DFT results

Task: estimate the DFT (LDA) result for a two-dimensional structure of PbI2 (two layers, turned 180°, I over a deeper I).
Answer: EA 4.04 eV

Q: What does DFT-PBEsol give for Ru2RhNiAl4 (Pmm2)?
A: The ΔHf is -0.80 eV per atom.